First-principles data

Q: What does rev-vdW-DF2 give for SiCl2 adsorbed on bare Cu(111) (coverage 1.14 per nm², reacted: split into SiCl (on Cu) and Cl (on Cu), 1 Si-Cl bond opened) (remark: the same calculation in r2SCAN+rVV10 missed its lab check; other products may be lower)?
A: The ΔE_ads, reactive, from the gas phase (exothermic < 0) is -1.97 eV.